DFT results

formula  symmetry  method  B_0 [GPa]
Sc4RuCo  I422  PBEsol  98
triclinic Sn2PbSi3C4Ge2  P1  PET-OMat-S (machine-learned potential)  88
rhombohedral ordered PbIn1.5Ga0.5O4  R-3m  MACE-MPA-0+D3(BJ) (machine-learned potential)  109
trigonal LaAlGe2  P-3m1  SevenNet-0 (machine-learned potential)  61
monoclinic In2TeS4  C2/m  PET-MAD-S 1.6+D3(BJ) (machine-learned potential)  22
monoclinic BiAl2BO6  C2  SevenNet-0 (machine-learned potential)  82
monoclinic CsLiTeBr4Cl2  C2  SevenNet-l3i5+D3(BJ) (machine-learned potential)  14
Pt2Ni5  C2/m  MACE-MPA-0 (machine-learned potential)  215
rhombohedral ordered Ba0.5Sr0.25Ca0.25  R3m  SevenNet-l3i5 (machine-learned potential)  9
triclinic ordered Ba0.5Sr1.5Cu2O3  P1  MACE-MPA-0+D3(BJ) (machine-learned potential)  52
tetragonal ordered PdNiAs0.5P0.5  P4mm  PBEsol  179
LaYCo2  Amm2  PET-OMat-S (machine-learned potential)  40